First-principles data

Crystal & Space group & Theory & Result \\
\hline
Ti$_3$Co$_2$NiSi$_2$Ge & Pm, no. 6 & SevenNet-0 (machine-learned potential) & G$_{VRH}$ 55.01 GPa; VRH Young's modulus 148.5 GPa; highest Gamma-point phonon wavenumber of the calculated cell 385.4 cm^-1; mixing enthalpy with respect to Amm2 Ti$_3$Co$_2$NiSi$_3$ and Amm2 Ti$_3$Co$_2$NiGe$_3$ -5.209 meV per atom \\
Ti-Mo compound Ti$_2$Mo$_5$ & Fmmm, no. 69 & EAM (force field) & G$_{VRH}$ 91.38 GPa; VRH Young's modulus 238.2 GPa; Poisson's ratio (Hill) 0.303 \\
Cu$_2$IrOsO$_6$ (copper iridium osmium oxide) & R$\bar{3}$, no. 148 & SevenNet-0 (machine-learned potential) & G$_{VRH}$ 32.91 GPa; VRH Young's modulus 93.87 GPa; highest Gamma-point phonon wavenumber of the calculated cell 566.7 cm^-1; mixing enthalpy with respect to R$\bar{3}$c CuOsO$_3$ and R$\bar{3}$c CuIrO$_3$ -21.12 meV per atom \\
Hf$_5$Al$_2$C$_3$ (hafnium aluminum carbide) & R$\bar{3}$m, no. 166 & PET-MAD-S 1.6 (machine-learned potential) & G$_{VRH}$ 114.8 GPa; VRH Young's modulus 271.4 GPa; elastic stiffness coefficient c$_{11}$ 308.5 GPa; elastic stiffness coefficient c$_{12}$ 58.32 GPa; elastic stiffness coefficient c$_{13}$ 79.17 GPa; elastic stiffness coefficient c$_{33}$ 234.7 GPa \\